DFT results

GdAuSn (F-43m) by r2SCAN => ρ_calc 10.23 g/cc, energy of cohesion 4.48 eV atom⁻¹
LiV3(BO3)2(CO3)2 (P-1) by r2SCAN => ρ_calc 3.65 g/cc, formation energy ΔEcp relative to the most competing phases 26 meV per atom, energy of cohesion 6.12 eV atom⁻¹
tetragonal K4Rb2Kr3Te3 (I4/mmm) by r2SCAN => ρ_calc 3.42 g/cc, formation energy ΔEcp relative to the most competing phases 50 meV per atom, energy of cohesion 1.86 eV atom⁻¹
hexagonal La3LiAs2Te3 (P63/mcm) by PBE => ρ_calc 6.59 g/cc, energy of cohesion 4.38 eV atom⁻¹, density of states at the Fermi level 0.20 per eV per atom
orthorhombic RbBrCl2 (Pnma) by r2SCAN+rVV10 => ρ_calc 3.26 g/cc, formation energy ΔEcp relative to the most competing phases -69 meV per atom, energy of cohesion 2.53 eV atom⁻¹
Cs4Cd2I3Br5 (P1) by r2SCAN+rVV10 => ρ_calc 4.22 g/cc, formation energy ΔEcp relative to the most competing phases 29 meV per atom, energy of cohesion 2.78 eV atom⁻¹
BiCdS2Br (C2/m) by r2SCAN+rVV10 => ρ_calc 6.24 g/cc, formation energy ΔEcp relative to the most competing phases -21 meV per atom, energy of cohesion 3.03 eV atom⁻¹
triclinic SbCl5·H2O (P1) by optB86b-vdW => ρ_calc 2.58 g/cc, formation energy ΔEcp relative to the most competing phases 104 meV per atom
cubic AuCs (Fm-3m) by PBE => ρ_calc 5.34 g/cc, energy of cohesion 2.19 eV atom⁻¹; vs experiment: AuCs (CsCl type, Pm-3m): density 7.065 g/cm³
cubic NiReTaHf (F-43m) by r2SCAN => ρ_calc 15.67 g/cc, energy of cohesion 6.95 eV atom⁻¹, density of states at the Fermi level 0.883 per eV per atom
hexagonal Fe3GeAs2 (P-62m) by r2SCAN => ρ_calc 7.21 g/cc, formation energy ΔEcp relative to the most competing phases 78 meV per atom, energy of cohesion 3.96 eV atom⁻¹, density of states at the Fermi level 0.47 per eV per atom
trigonal Tc2UC2 (P-3m1) by r2SCAN => ρ_calc 12.11 g/cc, formation energy ΔEcp relative to the most competing phases 116 meV per atom, energy of cohesion 6.76 eV atom⁻¹, density of states at the Fermi level 0.85 per eV per atom